1. gas-phase reaction BH2N(CH3)2 → BH2N(CH2)(CH3) + H: a collision-limit estimate on CCSD(T)//PBE0-D3(BJ) with Lindemann falloff (remark: not checked against measurements) log k upper limit (base 10, k in s⁻¹) at 300 °C and 100 Pa N<sub>2</sub> -18.5
2. gas-phase reaction CH3C(CH2)CCH → CH2C(CH2)CCH + H: a collision-limit estimate on r²SCAN-D4//PBE0-D3(BJ) with Lindemann falloff (remark: not checked against measurements) log k upper limit (base 10, k in s⁻¹) at 300 °C and 100 Pa N<sub>2</sub> -15.4
3. gas-phase reaction Pt(CH3)2(cod) → Pt(cyclo[CH2CH2CHCHCH2CHCHCH])(CH3) + CH4, cod: 1,5-cyclooctadiene: transition-state theory on PBE0-D3(BJ) with Lindemann falloff (remark: the same calculation in ωB97M-V missed its lab check on main-group rates; a bond opens before this saddle, over an unknown barrier) log k upper limit (base 10, k in s⁻¹) at 300 °C and 100 Pa N<sub>2</sub> -6.2
4. gas-phase reaction CH3C(CH2)NH2 → CH2C(CH2)NH2 + H: a collision-limit estimate on ωB97M(2)//PBE0-D3(BJ) with Lindemann falloff (remark: not checked against measurements) log k upper limit (base 10, k in s⁻¹) at 300 °C and 100 Pa N<sub>2</sub> -18.0
5. gas-phase reaction SiH3N(C(CH3)(NCH3))(CH3) → SiH3NC(CH3)(NCH3) + CH3: a collision-limit estimate on ωB97M(2)//PBE0-D3(BJ) with Lindemann falloff (remark: not checked against measurements; a species has a lower, rearranged form) log k upper limit (base 10, k in s⁻¹) at 300 °C and 100 Pa N<sub>2</sub> -12.8
6. the gas-phase reaction Al(MeCp)Cl2 → AlCl2 + MeCp: a collision-limit estimate on PBE0-D3(BJ) with Lindemann falloff (remark: not checked against measurements) log k upper limit (base 10, k in s⁻¹) at 300 °C and 100 Pa N<sub>2</sub> -9.7
7. the gas-phase reaction MoOF → MoF + O: a collision-limit estimate on ωB97M(2)//PBE0-D3(BJ) with Lindemann falloff (remark: not checked against measurements) log k upper limit (base 10, k in s⁻¹) at 300 °C and 100 Pa N<sub>2</sub> -49.5
8. gas-phase reaction Rh(cod)Cp → RhCp + cod, cod: 1,5-cyclooctadiene: a collision-limit estimate on ωB97M-V//PBE0-D3(BJ) with Lindemann falloff (remark: not checked against measurements; unsure, as CCSD(T) disagrees; the products need a change of spin) log k upper limit (base 10, k in s⁻¹) at 300 °C and 100 Pa N<sub>2</sub> -9.9
9. gas-phase reaction Al(N(CH3)2)2(EtCp) → Al(N(CH3)2)2 + EtCp: a collision-limit estimate on CCSD(T)//PBE0-D3(BJ) with Lindemann falloff (remark: not checked against measurements) log k upper limit (base 10, k in s⁻¹) at 300 °C and 100 Pa N<sub>2</sub> -7.5
10. gas-phase reaction Al(CH3O)Cl2 → Al(CH3O)Cl + Cl: a collision-limit estimate on r²SCAN-D4//PBE0-D3(BJ) with Lindemann falloff (remark: not checked against measurements) log k upper limit (base 10, k in s⁻¹) at 300 °C and 100 Pa N<sub>2</sub> -26.9
11. gas-phase reaction C2H6 → 2 CH3: a collision-limit estimate on r²SCAN-D4//PBE0-D3(BJ) with Lindemann falloff (remark: not checked against measurements) log k upper limit (base 10, k in s⁻¹) at 300 °C and 100 Pa N<sub>2</sub> -14.6
12. gas-phase reaction CF2CCHC(CF2)OH → CF2CCHC(CF2)O + H: a collision-limit estimate on ωB97M(2)//PBE0-D3(BJ) with Lindemann falloff (remark: not checked against measurements) log k upper limit (base 10, k in s⁻¹) at 300 °C and 100 Pa N<sub>2</sub> -14.1
13. gas-phase reaction SiH3OC(CF3)(CHC(CF3)(O)) → SiH2OC(CF3)(CHC(CF3)(O)) + H: a collision-limit estimate on CCSD(T)//PBE0-D3(BJ) with Lindemann falloff (remark: not checked against measurements) log k upper limit (base 10, k in s⁻¹) at 300 °C and 100 Pa N<sub>2</sub> 0.2
14. gas-phase reaction TaCp(CO)4 → Ta(CO)4 + Cp: a collision-limit estimate on PBE0-D3(BJ) with Lindemann falloff (remark: not checked against measurements) log k upper limit (base 10, k in s⁻¹) at 300 °C and 100 Pa N<sub>2</sub> -25.5
15. gas-phase reaction CHCCHCHCHO → CHCCHCHCO + H: a collision-limit estimate on CCSD(T)//PBE0-D3(BJ) with Lindemann falloff (remark: not checked against measurements) log k upper limit (base 10, k in s⁻¹) at 300 °C and 100 Pa N<sub>2</sub> -15.3
16. gas-phase reaction CH3N(CH3)CHO → CH3N(CH2)CHO + H: a collision-limit estimate on r²SCAN-D4//PBE0-D3(BJ) with Lindemann falloff (remark: not checked against measurements) log k upper limit (base 10, k in s⁻¹) at 300 °C and 100 Pa N<sub>2</sub> -16.8
17. gas-phase reaction Al(dmap)I2 → AlI2 + dmap, dmap: 1-dimethylamino-2-propoxide: a collision-limit estimate on PBE0-D3(BJ) with Lindemann falloff (remark: not checked against measurements) log k upper limit (base 10, k in s⁻¹) at 300 °C and 100 Pa N<sub>2</sub> -28.4
18. gas-phase reaction Al(CH3CH(CH2)CH3)2(iPr-amd) → Al(CH3CH(CH2)CH3)2 + iPr-amd, iPr-amd: N,N'-diisopropylacetamidinate: a collision-limit estimate on PBE0-D3(BJ) with Lindemann falloff (remark: not checked against measurements) log k upper limit (base 10, k in s⁻¹) at 300 °C and 100 Pa N<sub>2</sub> -23.6
19. gas-phase reaction CH2C(NH2)NH2 → CH2CNH2 + NH2: a collision-limit estimate on r²SCAN-D4//PBE0-D3(BJ) with Lindemann falloff (remark: not checked against measurements) log k upper limit (base 10, k in s⁻¹) at 300 °C and 100 Pa N<sub>2</sub> -16.9
20. gas-phase reaction AlH2F → AlHF + H: a collision-limit estimate on ωB97M(2)//PBE0-D3(BJ) with Lindemann falloff (remark: not checked against measurements) log k upper limit (base 10, k in s⁻¹) at 300 °C and 100 Pa N<sub>2</sub> -20.1
21. the gas-phase reaction RhCl(PF3)2 → Rh(PF3)2 + Cl: a collision-limit estimate on PBE0-D3(BJ) with Lindemann falloff (remark: not checked against measurements) log k upper limit (base 10, k in s⁻¹) at 300 °C and 100 Pa N<sub>2</sub> -14.8
22. gas-phase reaction EtCpH → cyclo[C(CH2)CH2CHCHCH] + CH3, EtCpH: 1-ethylcyclopentadiene: a collision-limit estimate on ωB97M(2)//PBE0-D3(BJ) with Lindemann falloff (remark: not checked against measurements) log k upper limit (base 10, k in s⁻¹) at 300 °C and 100 Pa N<sub>2</sub> -8.4
23. gas-phase reaction Al(N(CH3)2)F2 → AlF2 + N(CH3)2: a collision-limit estimate on PBE0-D3(BJ) with Lindemann falloff (remark: not checked against measurements) log k upper limit (base 10, k in s⁻¹) at 300 °C and 100 Pa N<sub>2</sub> -14.0
24. gas-phase reaction CH3CH2CH3 → C2H5 + CH3: a collision-limit estimate on ωB97M-V//PBE0-D3(BJ) with Lindemann falloff (remark: not checked against measurements) log k upper limit (base 10, k in s⁻¹) at 300 °C and 100 Pa N<sub>2</sub> -14.4